Calculations on a surface Al atom (bonded to 2 F and 2 O; 1.6 Å below the surface's top heavy atom; one of 7 alike) of fluorinated α-Al2O3(0001), with 5.1 terminal F and 5.1 bridging F per nm² with PBEsol ΔSCF on r2SCAN+rVV10 geometries (remark: its lab check passed, but had no case like this) yield an Al 2p3/2 CLS relative to the substrate component of 0.20 eV.